Calculated properties

tetragonal FeSc(AsO4)2 [I-4m2]
functional: r²SCAN+U
total magnetic moment per atom: 0.0 Bohr magnetons per atom

monoclinic CaMnF6 [C2/m]
functional: r²SCAN+U
total magnetic moment per atom: 0.0 Bohr magnetons per atom

NbCrGaC [P-6m2]
functional: r2SCAN
total magnetic moment per atom: 0.0 Bohr magnetons per atom

tetragonal Fe3Pd5 [P4/mmm]
functional: r2SCAN
total magnetic moment per atom: 1.4 Bohr magnetons per atom

monoclinic Tl2UCl6 [C2/m]
functional: r²SCAN+U
total magnetic moment per atom: 0.2 Bohr magnetons per atom

Cr(HSeO3)(SeO3)·2H2O [Pc]
functional: r²SCAN+U+rVV10
total magnetic moment per atom: 0.2 Bohr magnetons per atom

orthorhombic K2Pu2F7 [Cmmm]
functional: r2SCAN
total magnetic moment per atom: 1.0 Bohr magnetons per atom

rhombohedral Ag7FeF12 [R-3]
functional: r²SCAN+U
total magnetic moment per atom: 0.1 Bohr magnetons per atom